Crystal; Case; Method; Remark; TS energy relative to separated reactants [eV]
a-SiO2 with an OH site density of 4.1 sites/nm²; reaction O-H* + Ru(EtCp)(NC4H4) → O-Ru(NC4H4)* + EtCpH (Ru(EtCp)(NC4H4) = (ethylcyclopentadienyl)(pyrrolyl)ruthenium), A = 1.45 nm² per cell; ωB97M-V//r2SCAN+rVV10; "r2SCAN+rVV10 missed its lab check on barriers; a lower path may exist; one patch of a glass that a learned potential made; the reference surface relaxed to a lower form; the slab has a lower form"; 0.59